First-principles data

r²SCAN gives HfPdSi2 (Pmc21) a ΔHf of -0.5 eV per atom.
PBE+D3 gives CaMgPI (R3m) (remark: doubtful: it includes the strain energy of another functional's geometry) a ΔHf of -1.3 eV per atom.
r²SCAN gives a sheet of AlN a conduction band minimum below the vacuum level of 2.1 eV.
GGA-PBEsol gives a sheet of MoVS4 (+1% uniaxial strain in its plane, at right angles to a shortest lattice vector) a theoretical band gap Eg of 0.0 eV.